Pb4Te3S [Pm-3m, no. 221]
functional: GGA-PBE
remark: doubtful: the cell and its end members may not have kept one structure
mixing enthalpy with respect to Fm-3m PbTe and Fm-3m PbS: 56.55 meV atom⁻¹